Calculated properties

[PBE0-D3(BJ)//ωB97X-D3(BJ)] dissociative (e,2e) ionization of gas-phase RuF₂(CO)₂ to CO⁺ and neutral RuF₂(CO) (remark: not checked against measurements; a ground state's spin is unsure): thermochemical reaction threshold ΔE(0 K) = 15.37 eV
[r2SCAN-D4//ωB97X-D3(BJ)] the gas-phase ion-pair formation e⁻ + Te2 → Te⁺ + Te⁻ + e⁻, parent molecule: ditellurium (remark: not checked against measurements): thermochemical reaction threshold ΔE(0 K) = 9.70 eV
[CCSD(T)//ωB97X-D3(BJ)] gas-phase electron-impact dissociative ionization e + BCl₂(NSi₂H₆) → BCl(NSi₂H₆)⁺ + Cl + 2e (remark: not checked against measurements): thermochemical reaction threshold ΔE(0 K) = 11.31 eV
[r2SCAN-D4//ωB97X-D3(BJ)] gas-phase DEA reaction SiF₃(OCH₂CF₃) + e⁻ → SiF₂(OCH₂CF₃)⁻ + F (remark: not checked against measurements): thermochemical reaction threshold ΔE(0 K) = 4.54 eV
[CCSD(T)//ωB97X-D3(BJ)] gas-phase DEA reaction ZrCl₃I + e⁻ → ZrCl₃⁻ + I (remark: not checked against measurements; a ground state's spin is unsure): thermochemical reaction threshold ΔE(0 K) = 1.91 eV
[PBE0-D3(BJ)//ωB97X-D3(BJ)] gas-phase electron-impact dissociative ionization e + ZrCl₂ → ZrCl⁺ + Cl + 2e (remark: not checked against measurements): thermochemical reaction threshold ΔE(0 K) = 11.89 eV
[PBE0-D3(BJ)//ωB97X-D3(BJ)] gas-phase DEA channel Ru(CO)₄(N₂) + e⁻ → Ru(CO)₃(N₂)⁻ + CO (remark: not checked against measurements): thermochemical reaction threshold ΔE(0 K) = -0.38 eV
[B2GP-PLYP-D3(BJ)//ωB97X-D3(BJ)] gas-phase DEA reaction B(O)H + e⁻ → BO⁻ + H (remark: not checked against measurements): thermochemical reaction threshold ΔE(0 K) = 2.27 eV
[ωB97M-V//ωB97X-D3(BJ)] dipolar dissociation (DD) channel e⁻ + WClBr₂ → Br⁻ + [WClBr]⁺ + e⁻ (gas phase) (remark: not checked against measurements): thermochemical reaction threshold ΔE(0 K) = 8.49 eV
[r2SCAN-D4//ωB97X-D3(BJ)] the gas-phase dissociative ionization e⁻ + Nb(OMe)3 → Nb(OMe)2 + OCH3⁺ (rearranged) + 2 e⁻ (remark: not checked against measurements): thermochemical reaction threshold ΔE(0 K) = 11.20 eV
[CCSD(T)//ωB97X-D3(BJ)] gas-phase dissociative electron attachment e⁻ + GeH3Ph → GeH2Ph⁻ + H (remark: not checked against measurements): thermochemical reaction threshold ΔE(0 K) = 1.78 eV
[PBE0-D3(BJ)//ωB97X-D3(BJ)] gas-phase dissociative ionization e⁻ + SeH(SiMe3) → SeH + SiMe3⁺ + 2 e⁻ (remark: not checked against measurements): thermochemical reaction threshold ΔE(0 K) = 9.71 eV
[ωB97M-V//ωB97X-D3(BJ)] gas-phase dissociative ionization e⁻ + Ti(vinyl)(OMe)3 → Ti(OMe)3 + C2H3⁺ + 2 e⁻ (remark: not checked against measurements): thermochemical reaction threshold ΔE(0 K) = 11.12 eV
[PBE0-D3(BJ)//ωB97X-D3(BJ)] gas-phase dissociative ionization e⁻ + Hf(EtCp)(NMe2)2 → Hf(NMe2)2 + EtCp⁺ + 2 e⁻ (remark: not checked against measurements; a ground state's spin is unsure): thermochemical reaction threshold ΔE(0 K) = 12.05 eV
[B2GP-PLYP-D3(BJ)//ωB97X-D3(BJ)] gas-phase ion-pair formation e⁻ + InH(OMe)2 → InH(OMe)⁻ + OCH3⁺ (rearranged) + e⁻ (remark: not checked against measurements): thermochemical reaction threshold ΔE(0 K) = 8.51 eV
[CCSD(T)//ωB97X-D3(BJ)] polar dissociation of an isolated SnH(NH₂)₃ molecule to SnH(NH₂)₂⁺ and NH₂⁻ by electron impact (remark: not checked against measurements): thermochemical reaction threshold ΔE(0 K) = 9.13 eV
[B2GP-PLYP-D3(BJ)//ωB97X-D3(BJ)] gas-phase ion-pair formation e⁻ + ZnCl(NEtMe) → ZnCl⁻ + NEtMe⁺ (rearranged) + e⁻ (remark: not checked against measurements): thermochemical reaction threshold ΔE(0 K) = 5.98 eV
[PBE0-D3(BJ)//ωB97X-D3(BJ)] gas-phase electron-impact dissociative ionization e + PbOF₂ → PbOF⁺ + F + 2e (remark: not checked against measurements; a ground state's spin is unsure): thermochemical reaction threshold ΔE(0 K) = 11.96 eV
[ωB97M-V//ωB97X-D3(BJ)] Ga(SiH₃)₂⁺ + SiH₃ + 2e⁻ channel in electron ionization of gas-phase Ga(SiH₃)₃ (remark: not checked against measurements): thermochemical reaction threshold ΔE(0 K) = 9.00 eV
[CCSD(T)//ωB97X-D3(BJ)] gas-phase DEA reaction TeO₂F₂ + e⁻ → TeOF₂⁻ + O (remark: not checked against measurements): thermochemical reaction threshold ΔE(0 K) = 0.09 eV
[B2GP-PLYP-D3(BJ)//ωB97X-D3(BJ)] dipolar dissociation (DD) channel e⁻ + TaO₂H → H⁻ + [TaO₂]⁺ + e⁻ (gas phase) (remark: not checked against measurements): thermochemical reaction threshold ΔE(0 K) = 10.99 eV
[ωB97M-V//ωB97X-D3(BJ)] gas-phase reaction e + SbS → Sb⁺ + S + 2e (remark: not checked against measurements; an atom's spin-orbit lowering may be too small): thermochemical reaction threshold ΔE(0 K) = 12.19 eV
[PBE0-D3(BJ)//ωB97X-D3(BJ)] the gas-phase ion-pair formation e⁻ + Mo(NtBu)H2 → MoH2⁻ + NtBu⁺ (rearranged) + e⁻ (remark: not checked against measurements): thermochemical reaction threshold ΔE(0 K) = 9.20 eV
[CCSD(T)//ωB97X-D3(BJ)] the gas-phase ion-pair formation e⁻ + CF3CHO → CF3CO⁺ + H⁻ + e⁻, parent molecule: trifluoroacetaldehyde (remark: not checked against measurements): thermochemical reaction threshold ΔE(0 K) = 11.75 eV